Simulation summary

Formula; Space group; System; Method; Remark; Result
MgCd3Se4; P3m1; neutral Cd vacancy (site 3 of 3), 32-atom cell, from the pure elements; LAK; doubtful: it includes the strain energy of another functional's geometry; energy of formation 4.1 eV
rock-salt GaTe; -; -; AM05; -; density of electronic states g(E) within roughly 0.4 eV on either side of the Fermi level 0.391 states/eV per atom
A15 SnTa3; -; Be_{Sn}, doped with 6.25% beryllium; HSE; doubtful: the k-mesh, or the interpolation on it, may be too coarse; density of electronic states g(E) within roughly 0.4 eV on either side of the Fermi level 0.764 states/eV per atom
YScAl2N4; C2/m; neutral N vacancy (next to 3 Al, 2 Sc and 1 Y), 32-atom cell, from the pure elements; SOGGA; doubtful: it includes the strain energy of another functional's geometry; energy of formation 3.6 eV